PET-OMat-S (machine-learned potential) gives TaIrCo2 (space group P4/mmm) a formation energy per atom of -0.40 eV per atom.

In experiments on AuSn4 (η, Aea2), the formation enthalpy is -38.7 kJ/mol (273 K). LAK predicts that eta-AuSn4 (space group Ccce) (remark: doubtful: it includes the strain energy of another functional's geometry) has a formation energy per atom of 0.22 eV per atom.

r2SCAN predicts that SnAl3 (space group Cmmm) has a density of states within about 0.2 eV of the Fermi energy of 0.435 states/eV per atom.

PBEsol predicts that Ta3WMo3 (space group R3m) (-2.25% (0001) biaxial strain) has an E_strained − E_unstrained of 18.87 meV/atom and a mean in-plane stress σ∥ (positive = tensile) of -8.108 GPa.